{"formula": "gaseous TeMe(SiH3)", "case": "name: methyl(silyl)tellurium", "xc": "ωB97M-V//ωB97X-D3(BJ)", "change in the cation's energy on relaxing from the neutral's geometry [eV]": -0.17}
{"formula": "amorphous HfO2 with 6.7 OH/nm² after adsorption of 5.0 HF/nm²", "case": "1.20 nm² surface cell", "xc": "r2SCAN+rVV10", "remark": "a rebuilt layer, which a real surface needn't reach; one patch of a glass that a learned potential made", "shift of the vacuum level from the unmodified surface (against the potential deep in the slab) [eV]": 0.60}
{"formula": "wurtzite ZnO containing 33.3 at.% magnesium relative to total cations", "case": "(0001) layer under equibiaxial strain of -2%, one Zn32Mg16O48 special quasi-random cell, domain-wall-free polarity inversion through the h-BN-like layered structure", "xc": "r2SCAN", "remark": "the same calculation in r2SCAN+rVV10 missed its lab check; real films switch at far lower fields", "intrinsic coercive field from the path's steepest slope (forward) [MV/cm]": 37.4, "intrinsic coercive field from the path's steepest slope (backward) [MV/cm]": 36.8}
{"formula": "zinc blende GeSi", "sg": "F-43m", "case": "Pd(Si), ordered alloy, total magnetic moment 1 μB for q = -1 and 0 μB for q = -2", "xc": "HISS", "remark": "the spin is unsure; such values missed their lab check", "vertical photoionization energy (electron release from charge -2) [eV]": 0.28, "vertical emission energy if radiative (hole capture at charge -2) [eV]": 1.07}